DFT results

According to HSE06, the (100) surface plane of SnPd2BaSb (P4/nmm) (4.7-Å-thick slab) (remark: doubtful: it includes the strain energy of another functional's geometry) has a surface energy γ of 0.69 J/m2.
At the WC level, the (0001) surface of Ti4Mo3 (R-3m) (12.8 Å film) (remark: doubtful: it includes the strain energy of another functional's geometry) shows a surface energy γ of 2.92 J/m2.
At the MS-PBEl level, the (100) surface of zircon-type LuVO4 (I41/amd) (10.5 Å film) (remark: doubtful: it includes the strain energy of another functional's geometry) shows a surface energy γ of 0.49 J/m2.
At the PET-OMat-S (machine-learned potential) level, the (100) surface plane of Ag3Pd (Pmmn) (9.3-Å-thick slab) shows a surface energy γ of 0.83 J/m2.
According to HSE12s, the (110) surface plane of Al3Co2Mn (P4/mmm) (6.0-Å-thick slab) (remark: doubtful: it includes the strain energy of another functional's geometry) has a surface energy γ of 1.21 J/m2.
At the HSE06 level, the (100) surface of Y4Al2O (I4/mmm) (6.8 Å film) (remark: doubtful: it includes the strain energy of another functional's geometry) shows a surface energy γ of 1.16 J/m2.
According to PET-OMat-S (machine-learned potential), the (010) surface plane of LiCs2Sb (Cmcm) (13.1-Å-thick slab) has a surface energy γ of 0.32 J/m2.
According to PBEsol, the (110) surface plane of Pt4CoFe5 (Pmmm) (8.6-Å-thick slab) has a surface energy γ of 2.14 J/m2.
According to PET-MAD-S 1.6 (machine-learned potential), the (100) surface of BaZn2Al5 (Immm) (4.2 Å film) has a surface energy γ of 0.72 J/m2.
At the WC level, the (0001) surface plane of Mo2Ti3 (R-3m) (13.7-Å-thick slab) (remark: doubtful: it includes the strain energy of another functional's geometry) shows a surface energy γ of 2.58 J/m2.
According to HSE06, the (010) surface plane of BiLaO2Se (P2_1/m) (8.1-Å-thick slab) has a surface energy γ of 0.54 J/m2.
At the TM level, the (001) surface plane of CuSrS2 (Cmcm) (9.0-Å-thick slab) (remark: doubtful: it includes the strain energy of another functional's geometry) shows a surface energy γ of 0.65 J/m2.